Simulation summary

Q: What does r2SCAN+rVV10 give for Rb3Ce2CdS6 [C2/m]?
A: The cell volume per atom is 27.8 Å3/atom.

Task: estimate the HSE06 hybrid DFT result for ZnVSiO5 [P-1].
Answer: largest sphere-integrated V moment magnitude 0.81 Bohr magnetons

Task: estimate the r2SCAN meta-GGA result for Ag6PdF8 [P-31m].
Answer: theoretical energy band gap 0.68 eV

Q: What does r2SCAN meta-GGA give for Sc6CoZn5 [Cmmm]?
A: The enthalpy of formation is -0.39 eV atom⁻¹.

Q: What does r2SCAN meta-GGA give for NaLuRuH6 [F-43m]?
A: The cell volume per atom is 9.1 Å3/atom.

Q: What does HSE06 hybrid DFT give for Rb3BrClF [P2_1/m]?
A: The theoretical energy band gap is 5.90 eV.

Task: estimate the r2SCAN meta-GGA result for Sr2PtGe3 [Pmm2].
Answer: reflectivity at 450 nm 46 %, reflectivity at 550 nm 44 %, reflectivity at 633 nm 45 % and reflectivity at 650 nm 45 %

Q: What does r2SCAN+rVV10 shifted to the HSE06 gap give for KNaPaCl6 [P-31c]?
A: The direct optical absorption onset E_onset at 1 μm⁻¹ is 4.90 eV, the theoretical E_onset − E_g is 1.42 eV, the direct optical absorption onset E_onset at 10 μm⁻¹ is 5.06 eV, the direct absorption coefficient at 589 nm is 0.00 per μm and the theoretical maximum power conversion efficiency of a 0.5 μm thick solar cell from direct absorption is 0.1 %.